compound, system, theory, remark, result
amorphous phase of In-Ga-Zn-O with 2:1:3 cation stoichiometry, "O atom (neighbours Ga at 1.81 Å (which has 4 O), Zn at 2.03 Å (4 O), In at 2.13 Å (4 O), Zn at 2.37 Å (4 O); 3.45 Å from the defect) at an O vacancy (charge +1; the missing O was bonded to 2 In and 1 Zn; nearest metals In at 2.1 Å, In at 2.3 Å, Zn at 2.3 Å, In at 3.0 Å and In at 3.2 Å)", HSE06 on r2SCAN geometries, a learned potential made the glass; this form is never the stable one in HSE06, integrated s spin density within the atom's PAW sphere 0.006 electrons; α minus β p-electron population in the atom's PAW sphere 0.045 electrons
amorphous InGaZnO4 (cooled at 270 K/ps), "In atom (bonded to 6 O; 2.84 Å from the defect) at interstitial H (charge +1; as a hydroxyl; nearest metals Zn at 2.5 Å, In at 2.8 Å, In at 2.8 Å, Ga at 3.0 Å and In at 3.1 Å)", LAK on r2SCAN geometries, "such values missed their lab check, which had only other elements; a learned potential made the glass; the sign means little, as η is near 1", ¹¹⁵In quadrupolar coupling constant C_Q 119 MHz
anatase TiO2:Zr (1 Zr_Ti per 8 f.u.), "(001) film at -2% biaxial strain, space group P2, the ideal anatase cell's axes a ≤ b", PBEsol, the same calculation in PBEsol on the r2SCAN+rVV10 structure missed its lab check; its symmetry isn't settled, ion-clamped dielectric constant in the a direction 6.49; clamped-ion permittivity along the b axis 6.49; electronic (ion-clamped) permittivity along c 5.82
"Ti–Ge pair (neutral atoms, isolated)", "lowest-lying state found, measured from the free-atom dissociation limit", scalar-relativistic Hartree-Fock, not checked against measurements, interaction potential at an internuclear distance of 0.25 Å 7678.1 eV; interaction potential at an internuclear distance of 0.3 Å 4981.7 eV; interaction potential at an internuclear distance of 0.35 Å 3420.7 eV; interaction potential at an internuclear distance of 0.4 Å 2448.6 eV; interaction potential at an internuclear distance of 0.45 Å 1717.2 eV; interaction potential at an internuclear distance of 0.5 Å 1219.2 eV
the gas-phase reaction AuMe3(SMe2) → AuMe3 + Me2S, -, r2SCAN-D4//PBE0-D3(BJ), this method missed its lab check, enthalpy of bond dissociation at 298 K 120.6 kJ mol⁻¹
Ag/Pd(111) (single adatom), -, transition-state theory on r2SCAN+rVV10 with PBEsol's prefactor, "this method missed its lab check on barriers; the slab's magnetism may be an artefact; only a scale, as the barrier is under 3 kT", single-path hopping rate in the most favorable direction at 100 °C 9.7e+10 s⁻¹; single-path hopping rate in the most favorable direction at 250 °C 2.1e+11 s⁻¹; single-path hopping rate in the most favorable direction at 400 °C 3.2e+11 s⁻¹
"thermal ALD of iridium on the Ir(211) surface by sequential pulsing of (methylcyclopentadienyl)(1,5-cyclooctadiene)iridium(I) and NH3", "doses: 10 Pa for 2 s then 100 Pa for 10 s, with 5 s purges, cod: 1,5-cyclooctadiene", a mean-field microkinetic model on r2SCAN+rVV10//rev-vdW-DF2 (worse than guessing on published processes), "this model missed its lab check; every site acts as a step edge in the model; the precursor already loosens a ligand as it lands; the model has no sink for the precursor's carbon, so any that stays limits growth; no sign that the precursor is stable; near this end, the cycles swing, perhaps falsely, and their mean is taken", T_max of the ALD window (temperature scan from 50 to 400 °C) 400 °C
pseudomorphic V on Pt(111), 2 monolayers, r2SCAN+rVV10, the slab's magnetism may be an artefact, "Φ 3.90 eV; minimum first-layer–substrate Pt distance 2.61 Å; net Bader charge per atom of the first layer 0.58 e; unsigned Hirshfeld spin moment per atom in the outermost layer 1.74 μ_B; d-band centre of the outermost atomic layer, referenced to the Fermi energy 0.69 eV"
"HBr/β-Ga2O3(010) (reconstructed, initially bare, HBr coverage 10.2 nm⁻²)", lateral cell area of 1.37 nm², HSE06//r2SCAN+rVV10, "a rebuilt layer, which a real surface needn't reach", VBM of the upper half of the slab vs. vacuum -8.09 eV; local LUMO energy in the slab's upper half (vacuum level as zero) -3.94 eV
wurtzite GaN doped with 58.3% Sc on the cation sites, "no applied stress, one SQS realization with cell contents Sc28Ga20N48, uniformly poled (one domain)", r²SCAN, "the same calculation in r2SCAN+rVV10 missed its lab check; uncertain, as one strain is very soft", piezoelectric strain constant d33 135.7 pm/V; piezoelectric strain constant d31 -44.4 pm/V; piezoelectric strain constant d15 -1.2 pm/V
the reaction Al(CH3)2* + MoOCl3* → Al(CH3)2Cl* + MoOCl2* on Mo(110), -, optB88-vdW//rev-vdW-DF2, the same calculation in rev-vdW-DF2 missed its lab check; further bonds break past the saddle, activation energy relative to the separately adsorbed reactants 0.10 eV
"Be–W pair (neutral atoms, isolated)", "lowest electronic state obtained, classical binary collision, repulsive part of the potential only, energy in the centre-of-mass frame", scalar-relativistic LDA, not checked against measurements, diffusion cross section at 100 eV 2.31 Å²; diffusion cross section at 300 eV 1.31 Å²; diffusion cross section at 1000 eV 0.619 Å²; diffusion cross section at 3000 eV 0.274 Å²
amorphous Si2N2O, "reaction Si-N + H2O → Si-OH + H-N of one molecule with one Si-N bond, at one 1.75 Å bond picked as typical, with the attacked Si bonded to 4 N, and the leaving N to 3 Si at angles of 109° and 121° to the bond, in the product", r2SCAN+rVV10, a learned potential made the glass; the attacked bond doesn't fully break, interatomic distance from the attacked Si center to the leaving-group N 1.99 Å; distance from the molecule-derived O to the attacked Si site 1.64 Å; d(O_molecule–H_transferred) 3.25 Å; distance d(N–H) between the leaving and transferred atoms 1.03 Å
"Si-substituted Hf0.5Zr0.5O2 (monoclinic, P21/c) with a Si cation fraction of 3.12%", "fully relaxed Zr16Hf15SiO64 supercell, one special quasi-random structure", r2SCAN+rVV10, -, "mean Si charge state from Bader partitioning, positive for electron loss 3.28 e; mean Hf charge state from Bader partitioning, positive for electron loss 2.72 e; mean Zr charge state from Bader partitioning, positive for electron loss 2.68 e; mean O charge state from Bader partitioning, positive for electron loss -1.36 e"
a-TiO2 slab with 4.1 surface OH per nm², "reaction Ru(dmbd)(CO)3 → Ru(dmbd)(CO)2* + CO (Ru(dmbd)(CO)3 = tricarbonyl(2,3-dimethylbutadiene)ruthenium), at a gas pressure of 10 Pa, in a 1.46 nm² simulation cell", transition-state theory on r2SCAN+rVV10, this method missed its lab check on sticking probabilities; one patch of a glass that a learned potential made; with estimated vibrations, "log10 of the site-normalised net rate (s⁻¹) at 150 °C, parallel reactions not considered -11.0; log10 of the site-normalised net rate (s⁻¹) at 250 °C, parallel reactions not considered -9.1; log10 of the site-normalised net rate (s⁻¹) at 350 °C, parallel reactions not considered -7.8; log10 of the site-normalised net rate (s⁻¹) at 450 °C, parallel reactions not considered -6.9"
SiH2CH2CHCH2* fragmentation step giving CH2CHCH2* + SiH2* on a CoSi2(110) slab with an Co/Si mixed termination, -, RPBE//rev-vdW-DF2, "the barrier may be too low, as DFT didn't follow the whole path; a much lower path may exist", energy barrier for the surface reaction from the adsorbed initial state 1.00 eV
bilayer of WSSe (S-W-Se from the bottom) in AbA CaC stacking, "bottom-up stacking notation, uppercase anions", HSE06-D3(BJ) on r2SCAN+rVV10 geometries, not checked against measurements, dipole potential step (upper vacuum relative to lower vacuum) 1488.1 mV
gaseous CuF(vtms), name: fluoro(vinyltrimethylsilane)copper, binary-encounter-Bethe (BEB) theory on Hartree-Fock orbitals with an ωB97M-V threshold, not checked against measurements; its ionization threshold is unsure; Hartree-Fock's electronic state may differ from DFT's, total cross section for ionization by electron impact at 10 eV 0.0427 Å²; total cross section for ionization by electron impact at 12 eV 0.161 Å²; total cross section for ionization by electron impact at 15 eV 1.14 Å²; total cross section for ionization by electron impact at 20 eV 4.56 Å²; total cross section for ionization by electron impact at 30 eV 10.3 Å²; total cross section for ionization by electron impact at 50 eV 15.9 Å²
γ-MoNi3, "crystal structure from r2SCAN, cell edges a, c, b in order of increasing length", r2SCAN+SOC + Boltzmann transport with a constant mean free path, the same calculation in r2SCAN missed its lab check; a component's sign depends on the scattering that is assumed; so anisotropic that a polycrystal's value can lie far from the mean, "ordinary low-field Hall coefficient R_H for B ∥ a at 295 K (negative for electrons) 0.349 ×10⁻¹⁰ m³/C; 295 K ordinary Hall coeff. (low field, B along b, − for electrons, + for holes) 1.86 ×10⁻¹⁰ m³/C; ordinary Hall resistivity per unit field ρ_H/B at 295 K for weak B along c (negative for electron-like conduction) -0.225 ×10⁻¹⁰ m³/C; ordinary Hall coefficient R_0 in the weak-field limit at 295 K, averaged over directions (negative for electron-like carriers) 0.660 ×10⁻¹⁰ m³/C"
substitutional H on an O site in amorphous indium zinc oxide (In/Zn = 1/1), site-averaged, HSE06 (relaxed in HSE06), "a learned potential made the glass; not checked against measurements; leaves out levels buried in the valence band, so may be too shallow; some of its traps are shallow in r2SCAN, and may ionise in a larger cell", "filled KS defect level referenced to the conduction-band minimum, charge -1 -0.52 eV"
"As dangling bond (backed by one As, one Ga and one In) with added Cl near the interface of Al2O3 on As-terminated In0.5Ga0.5As(001)", "d = 0.9 Å into In0.5Ga0.5As, interface 1: upper As-term. In0.5Ga0.5As(001)/Al2O3", HISS, one site in one model; one charge is only metastable; a lower structure may be missing; the passivant doesn't stay bonded at the defect; the defect moves or rebonds away from this site; a nearby site is lower; a lower state of another sort isn't counted; the same calculation in HSE06 missed its lab check, 0/-1 trap level above the In0.5Ga0.5As valence band edge -0.02 eV
Si–H bond oxidation in Si(OH)F2-H by aqueous H2O2, "stepwise oxidation mechanism, 3 additional explicit waters, etchant concentration 1 mol/L", ωB97M-V/C-PCM//B3LYP-D4, "this method missed its lab check; in ωB97M-V/SMD it lies below a neighboring minimum, so is no barrier from that side", "G_rel of the Si–O bond-forming, H-transfer transition state TS1 (25 °C, zero at separated reactants) 34.1 kJ mol⁻¹"
amorphous In-Ga-Zn oxide (In:Ga:Zn = 10:1:1), "O atom (of a hydroxyl; neighbours In at 2.08 Å (which has 5 O), In at 2.13 Å (6 O); H at 0.970 Å; 0.97 Å from the defect) at interstitial H (charge +1; as a hydroxyl; nearest metals In at 2.5 Å, In at 2.7 Å, Ga at 2.7 Å, In at 2.8 Å and In at 2.9 Å)", r2SCAN with a full core hole, such values missed their lab check; a learned potential made the glass; includes a lasting rearrangement of the glass, shift in the O K-edge absorption threshold with respect to the same atom without the defect 2.00 eV; shift in the center of gravity of the O K-edge absorption relative to the same atom without the defect 1.03 eV
aluminum-doped wurtzite ZnO (8.33% of the cation sites) with 4.17% compensating cation vacancies, "fully relaxed Zn42Al4O48 supercell, one special quasi-random structure", HSE06, not checked against measurements, longitudinal wave velocity along the c axis at constant electric displacement 6.35 km s⁻¹